Computed values

N12-SX gives Ba4AgAuO4F2 [C2/m, monoclinic] a theoretical band gap of 3.65 eV.